Calculated properties

When RbTlSe in No. 156 is calculated with r²SCAN+rVV10, the V$_{zz}$ at the Se nucleus is -4.82 ×10²¹ V/m² and the asymmetry parameter η of the Se EFG tensor is 0.00.